the gas-phase dissociation Mg(EtCp)(OH)⁺ → Mg(EtCp) + OH⁺ was studied in ωB97M-V//ωB97X-D3(BJ) (remark: not checked against measurements), where its ΔE of dissociation at 0 K equals 9.60 eV.
an atomic I adsorbate on the Si termination of TaSi₂(101̄2) after preadsorption of Cl to an areal density of 9.2 atoms/nm² (lateral cell area: 1.53 nm²) was studied in rev-vdW-DF2 (remark: the surface itself rearranges; the layer has a lower arrangement that the search missed; may include a further rebuilding of the surface; the layer is metastable), where its d_min(I–Si), adsorbate I to surface Si equals 2.55 Å.
Within DFT-r2SCAN, rock salt Zn0.67Mg0.33O with Ge on 4.17% of the cation sites and compensating vacancies on 4.17% of the cation sites (stress-free, one quasi-random Zn28Mg16Ge2O48 cell) (remark: not checked against measurements) is found to have a unit-cell parameter a of 4.240 Å.
The band of the C-C stretch of CH bonded to two C and W (the 2nd highest in wavenumber of 3 such; one mode per cell) at the reacting site after the step aniline → NHPh* + H* (aniline dissociates at a bond to H) on clean W(110) (A_cell = 1.1 nm²) was studied in r2SCAN+rVV10 (remark: not checked against measurements; the product may have lower forms), where its IR band intensity per simulation cell (electric field along the surface normal) equals 0.0 km/mol.